formula	symmetry	functional	cell volume per atom [Å³/atom]
TaReS2Se2	P3m1	rev-vdW-DF2	19.7